Within DFT-PBEsol, Li replacing Zn in tetragonal Ti2Ir2Co2ZnIn (P-4m2, tetragonal) (1-in-4 replacement) is found to have a density of states within about 0.4 eV of the Fermi level of 0.494 states/eV per atom, a spin polarisation near the Fermi level of 25.89 %, a net spin moment of the cell of 3.086 μB and a largest spin moment on one atom of 0.478 μB.
A neutral vacant Ta site (site 2 of 2) in orthorhombic HfTa3C4 (Cmmm, orthorhombic) (supercell of 32 atoms) was studied in DFT-PBEsol, where its density of states within about 0.4 eV of the Fermi level equals 0.251 states/eV per atom.
Sb substituting for Se in a sheet of Nb2WS4Se2 (1 in 8) was studied in DFT-r2SCAN, where its density of states within about 0.4 eV of the Fermi level equals 0.480 states/eV per atom.
A neutral Co interstitial in Co9Se8 (I4/mmm) (34-atom cell) was studied in SCAN+rVV10, where its density of states within about 0.4 eV of the Fermi level equals 0.516 states/eV per atom, its spin polarisation near the Fermi level equals 24.21 %, its net spin moment of the cell equals 10.77 μB and its largest spin moment on one atom equals 1.601 μB.
Within optPBE-vdW, N substituting for O (next to 2 Al) in Ca2MnAlO5 (Ima2) (1 in 20) is found to have a density of states within about 0.4 eV of the Fermi level of 0.099 states/eV per atom, a spin polarisation near the Fermi level of 64.32 %, a net spin moment of the cell of 14.98 μB and a largest spin moment on one atom of 3.389 μB.
rhombohedral Nb2Cr3Al (R-3m, rhombohedral) was studied in MN15-L, where its density of states within about 0.4 eV of the Fermi level equals 0.588 states/eV per atom.
Within DFT-HSE06, Se replacing Te (site 2 of 3) in monoclinic Sc5Te8 (C2/m, monoclinic) (1-in-16 replacement) is found to have a density of states within about 0.4 eV of the Fermi level of 0.247 states/eV per atom.
orthorhombic Zr6VNiO2 (Amm2, orthorhombic) was studied in EV93, where its density of states within about 0.4 eV of the Fermi level equals 0.769 states/eV per atom, its spin polarisation near the Fermi level equals -11.91 % and its largest spin moment on one atom equals 1.228 μB.
rhombohedral MgYSc2Cu4 (R-3m, rhombohedral) was studied in DFT-r2SCAN, where its density of states within about 0.4 eV of the Fermi level equals 0.610 states/eV per atom.
Within DFT-HSE06, Zr replacing Mo (6-fold site) in monoclinic pentamolybdenum trisilicide (C2/c, monoclinic) (1-in-20 replacement) is found to have a density of states within about 0.4 eV of the Fermi level of 0.451 states/eV per atom.
Within DFT-HSE06, Sc replacing Zr in trigonal zirconium diboride (P-3m1, trigonal) (1-in-18 replacement) is found to have a density of states within about 0.4 eV of the Fermi level of 0.065 states/eV per atom.
Ti replacing Nb in tetragonal Nb2Rh9Zn (P4/mmm, tetragonal) (doped with 25% titanium) was studied in HSEsol, where its density of states within about 0.4 eV of the Fermi level equals 0.509 states/eV per atom.
TiVIn (I4mm) was studied in DFT-PBEsol, where its density of states within about 0.4 eV of the Fermi level equals 1.160 states/eV per atom, its spin polarisation near the Fermi level equals -3.71 %, its shear modulus (Hill average) equals 60.50 GPa, its Young's modulus (Hill average) equals 156.4 GPa, its largest spin moment on one atom equals 0.655 μB and its energy of mixing from V2In and Ti2In in the I4/mmm structure equals 53.35 meV/atom.
Within MS-PBEl, a neutral B interstitial defect in tetragonal HfPt9Zn2 (P4/mmm, tetragonal) (supercell of 24 atoms) is found to have a density of states within about 0.4 eV of the Fermi level of 0.498 states/eV per atom.
tetragonal AgGa2Se4 (I-4, tetragonal) was studied in DFT (LDA), where its density of states within about 0.4 eV of the Fermi level equals 0.622 states/eV per atom.
Within r2SCAN+SOC, Sc replacing Zr in rhombohedral Mg3ZrCu4 (R-3m, rhombohedral) (1-in-4 replacement) is found to have a density of states within about 0.4 eV of the Fermi level of 0.422 states/eV per atom.
Within r2SCAN+SOC, Sr2MgPd3Ge4 (C222) is found to have a density of states within about 0.4 eV of the Fermi level of 0.455 states/eV per atom.
A neutral Ag-on-Ru antisite in RuAgSn4 (Fmmm) (24-atom cell) was studied in DFT-PBEsol, where its density of states within about 0.4 eV of the Fermi level equals 0.352 states/eV per atom.
Within DFT-r2SCAN, Sb replacing Pt in L12 Pt3In (1-in-24 replacement) is found to have a density of states within about 0.4 eV of the Fermi level of 0.445 states/eV per atom.
In replacing Si in tetragonal CoSi4 (I4/mmm, tetragonal) (1-in-20 replacement) was studied in DFT-HSE06, where its density of states within about 0.4 eV of the Fermi level equals 0.204 states/eV per atom.
A neutral vacant N site in tetragonal Ca4Pd2N (I4/mmm, tetragonal) (supercell of 35 atoms) was studied in DFT-r2SCAN, where its density of states within about 0.4 eV of the Fermi level equals 0.450 states/eV per atom.
Within DFT-r2SCAN, a neutral vacant Cu site in hexagonal Ba4IrCuZn2 (P-6m2, hexagonal) (supercell of 32 atoms) is found to have a density of states within about 0.4 eV of the Fermi level of 0.789 states/eV per atom.
Zr substituting for Nb in Hf2NbC3 (P-3m1) (1 in 4) was studied in r2SCAN+rVV10+SOC, where its density of states within about 0.4 eV of the Fermi level equals 0.212 states/eV per atom.
MgLa2Pd3As4 (C222) was studied in vdW-DF2 (remark: doubtful: it relaxed to a cell whose proportions differ from the given one's by over 8%), where its density of states within about 0.4 eV of the Fermi level equals 0.367 states/eV per atom.